r2SCAN+rVV10 gives the (100) surface of TiGeO4 [Cmmm] (6.4 Å film) a specific surface energy of 0.79 J m⁻².

PBEsol gives the (111) surface of Ni [Fm-3m] (10.0 Å film) an average DOS within approximately ±0.2 eV of the Fermi level of 1.722 states/eV per atom, a spin polarization near the Fermi level of -80.08 % and a max. atomic spin moment m_s of 0.708 μB.

PBE gives the CaZn₂Sb₂(101̄1) surface [P3̄m1, #164] (3.5 Å thick film) a specific surface energy of 0.37 J m⁻².

LDA gives a neutral tellurium-site vacancy (site 2 of 4) in WMo₃Te₈ [Pmm2, #25] (24-atom supercell, referenced to the pure elements) (remark: doubtful: it includes the strain energy of another functional's geometry) a defect formation enthalpy ΔH_f of 3.26 eV.

PBEsol predicts that the L10 CoNi(110) surface (5.1 Å thick film) has a magnetic moment per atom of 1.29 Bohr magnetons per atom.

PBE+D4 gives the LuInO₃(100) surface [C2/m, #12] (11.7 Å thick film) (remark: doubtful: it includes the strain energy of another functional's geometry) a specific surface energy of 1.15 J m⁻².

r2SCAN predicts that the Li₅Sn₂(0001) surface [R3̄m, #166] (19.8 Å thick film) (remark: doubtful: it includes the strain energy of another functional's geometry) has a specific surface energy of 0.78 J m⁻².

HSEsol predicts that the (10-10) surface of Zn2SSe [P63mc] (3.4 Å film) has a conduction band minimum below the vacuum level of 3.18 eV.

PBEsol predicts that F substituting for O (next to 4 Be) in Be3CuO4 [Amm2] (1 in 16) (remark: doubtful: it includes the strain energy of another functional's geometry) has a substitution energy of -1.18 eV.

PET-OMAD-S (machine-learned potential) predicts that the Si₃C(112̄0) surface [R3m, #160] (13.2 Å thick film) has a specific surface energy of 0.83 J m⁻².

HSE06@PBE predicts that the hexagonal cadmium telluride(101̄0) surface (15.9 Å thick film) has an ionization potential of 5.66 eV. When CdTe (F-43m) is measured, the ionisation energy is 5.8 eV.

PBEsol predicts that an iodine-for-tellurium substitution in a sheet of tungsten ditelluride (+2% in-plane biaxial strain, 4.17% I doping) has an out-of-plane distance between the outermost atoms of 3.573 Å, a mean dopant–neighbour distance over the 3 closest atoms of 2.746 Å and a change in the in-plane area per atom of 0.000 %.

PBE gives the bismuth disulfide(001) surface [C2/m, #12] (13.2 Å thick film) an average distance from each atom to its closest neighbor of 2.423 Å, a separation of the film's two opposite outermost atomic planes of 12.70 Å and a min. internuclear distance of 2.084 Å.

PET-MAD-S 1.6 (machine-learned potential) gives In6Ga4P6Sb3As [Pm] a volume of 26.4 Å3/atom.

PBEsol predicts that Si₂CGe [R3m, #160] has an enthalpy of formation of 0.30 eV/atom.

PET-OMat-S (machine-learned potential) predicts that RuNi₂Al₃ [Cmmm, #65] has a lowest optical-branch frequency at the BZ center (negative for an imaginary mode) of 150.4 1/cm.